Simulation summary

Crystal; Symmetry; System; Method; Remark; Result; measured
HfAuSiP; P4/nmm; -; PET-OMAD-S (machine-learned potential); -; lowest ω_opt(Γ) (< 0 if imaginary) -79.25 cm⁻¹; -
WSSe; -; sheet; PBEsol; without LO-TO splitting; highest Γ-point phonon frequency 419 cm⁻¹; -
GeSi7C8; P3m1, trigonal; uniaxially strained by +2% along [0001]; r2SCAN+rVV10; doubtful: the result may have an error that comes from the set-up or the analysis; electron effective mass m* 0.35 m0; -
h-BN; P6_3/mmc, hexagonal; uniaxially strained by +1% along [1-100]; GFN1-xTB (tight binding); doubtful; hole effective mass (harmonic mean over directions) 1.260 m0; -
MnPd; R-3m, rhombohedral; -; PBEsol; not the ground state; "mean density of states in a window of roughly ±0.2 eV centred on E_F 0.738 states/eV per atom; mean Fermi speed 4.785 10⁵ m/s; degree of spin polarisation around E_F -51.72 %; highest spin moment of any atom 3.644 Bohr magnetons"; MnPd (P4/mmm): ordered moment 4.4 μB (for Mn, neutron diffraction)
WN; P6_3mc, hexagonal; -; r2SCAN; -; mean density of states in a window of roughly ±0.4 eV centred on E_F 0.372 states/eV per atom; -
Si; -; -; MACE-MPA-0 (machine-learned potential); -; "polycrystalline shear modulus in the Voigt-Reuss-Hill approximation 49.18 GPa; Young's modulus (Voigt–Reuss–Hill average) 124.0 GPa; elastic tensor component C11 127.3 GPa; elastic tensor component C12 65.87 GPa; elastic tensor component C44 67.39 GPa; VRH Poisson's ratio 0.261"; shear modulus 63.7 GPa (diamond cubic, 300 K, square root of c44(c11-c12)/2 from single-crystal constants), Young's modulus 160 GPa (diamond), C11 167.5 GPa (298 K), C12 65.23 GPa (diamond cubic, single crystal), C44 79.57 GPa (diamond, 293 K), Poisson's ratio 0.28 (298 K)
Co2Pt2PdNi; C2/m, monoclinic; -; WC; -; "mean density of states in a window of roughly ±0.2 eV centred on E_F 1.100 states/eV per atom; degree of spin polarisation around E_F -58.49 %; highest spin moment of any atom 1.964 Bohr magnetons"; -
La2CoNiSe6; R-3, rhombohedral; -; PBE; -; "ρ 6.668 g cm⁻³; average nearest-neighbour interatomic distance 2.576 Å; unit-cell parameter a 7.244 Å; lattice parameter c 14.29 Å; mean bond length between the Se site and its 2 nearest neighbours 2.484 Å"; -
Ti7NiSi8; Cm, monoclinic; under 4 GPa pressure; LDA; -; computed E_gap 0.00 eV; -
MgCdPb2O4; I4mm, tetragonal; biaxial ε_∥ = -0.8%, (001) plane; rVV10; -; cell volume per atom 18.1 Å³ per atom; -
IrCoCu2Al4; Cmm2, orthorhombic; -; PBE; -; "unit-cell parameter a 5.068 Å; lattice constant b 8.035 Å; lattice parameter c 5.155 Å; ρ 7.691 g cm⁻³; average nearest-neighbour interatomic distance 2.530 Å; minimum distance from Co to its nearest neighbors 2.528 Å"; -
ZrTa2Nb3N6; C2/m, monoclinic; under 4 GPa pressure; PBE; -; cell volume per atom 10.9 Å³ per atom; -
Hf4S7Se; P3m1, trigonal; biaxial ε_∥ = -2.25%, (0001) plane; HSE06@PBE; -; computed E_g^dir 1.494 eV; -
TiSi2C2Sn; P3m1, trigonal; -; SevenNet-l3i5 (machine-learned potential); -; lowest ω_opt(Γ) (< 0 if imaginary) 44.12 cm⁻¹; -
Al2PAs; P3m1, trigonal; -; PBEsol; -; electron effective mass m* 0.32 m0; -
VTa2NbO8; Imm2; -; PBEsol; -; "unit-cell parameter a 6.737 Å; lattice constant b 6.806 Å; lattice parameter c 5.917 Å; ρ 7.757 g cm⁻³; average nearest-neighbour interatomic distance 1.991 Å"; -
Ti2TaNbRu4; P4/mmm, tetragonal; -; WC; doubtful: it includes the strain energy of another functional's geometry; E_form -0.48 eV/atom; -
GeSiO4; P2_1, monoclinic; biaxial ε_∥ = -0.8%, (001) plane; HSE06@PBE; -; computed E_gap 6.12 eV; -
TaCo2Al; P4/mmm, tetragonal; NM calculation; r2SCAN; -; "mean density of states in a window of roughly ±0.4 eV centred on E_F 0.925 states/eV per atom; energy difference ΔE relative to the calculation started from ferromagnetic (FM) order 269.3 meV per Co atom"; -
Na4Cr4PAs3; Pmm2; +0.8% uniaxial strain along [001]; PBEsol; -; magnetization M 0.74 μ_B/atom; -
Ta2CSi; Pmmn, orthorhombic; under 12 GPa pressure; PBE; -; cell volume per atom 13.5 Å³ per atom; -
ReO3-type WO3; -; biaxial ε_∥ = +0.75%, (110) plane; PBEsol; doubtful; lowest ω_opt(Γ) (< 0 if imaginary) -334.1 cm⁻¹; -
ZnIn2SiO6; P4/mmm; -; SevenNet-0 (machine-learned potential); -; lowest ω_opt(Γ) (< 0 if imaginary) -263.8 cm⁻¹; -
PtPd2NiSi4; Pm; -; MACE-MPA-0 (machine-learned potential); -; cell volume per atom 14.2 Å³ per atom; -
YIr2Si2; I4/mmm, tetragonal; under 6 GPa pressure; r2SCAN; -; lowest ω_opt(Γ) (< 0 if imaginary) 114.0 cm⁻¹; -
theta-Al2O3; -; +4.5% strain along the [010] axis, no transverse cell relaxation; PBE; doubtful; hole effective mass (harmonic mean over directions) 6.914 m0; -
Ti2Ni2GeSi3; Pm, monoclinic; biaxial ε_∥ = +3%, (001) plane; PET-OMat-S (machine-learned potential); -; cell volume per atom 14.5 Å³ per atom; -
cubic BaSnO3; -; -; SevenNet-l3i5 (machine-learned potential); -; relative energy vs. the Imma polymorph 0.00 meV atom⁻¹; -
Ti2NbVSi8; C222; -; r2SCAN; -; mean density of states in a window of roughly ±0.4 eV centred on E_F 0.295 states/eV per atom; -
BiSb3Se6; R3m, rhombohedral; -; LDA; -; "polycrystalline shear modulus in the Voigt-Reuss-Hill approximation 29.95 GPa; Young's modulus (Voigt–Reuss–Hill average) 74.34 GPa; elastic tensor component C11 102.4 GPa; elastic tensor component C12 28.33 GPa; elastic tensor component C13 30.79 GPa; elastic tensor component C33 59.03 GPa"; -
Cd6S3Se2Te; P4/mmm, tetragonal; -; PBE; -; E_form -0.41 eV/atom; -